According to DFT-r2SCAN, Be₁₇Ag₂S₁₈ (P4̄2₁m) (temperature: 300) has an isotope-pure κ_ph at T = 300 K, averaged over directions (BTE, r2SCAN) of 12.19 W/(m·K), a r2SCAN BTE 4ph share of heat-carrying phonon scattering at T = 300 K of 14.0 % and a cutoff MFP giving half of the total lattice thermal conductivity at 300 K by the BTE with the r2SCAN meta-GGA of 19.6 nm.
According to r2SCAN+U, AlMnLiF₆(112̄0) (P321) has a surface energy of 0.71 J m-2.
According to DFT-HSE06, Sr2Bi2O5 (Pnma) has a calculated E_g^dir of 3.27 eV.
At the DFT-r2SCAN level, Hf₂GeO₆(1 1 0) (P4₂/mnm) shows an E_vac − E_VBM of 7.78 eV.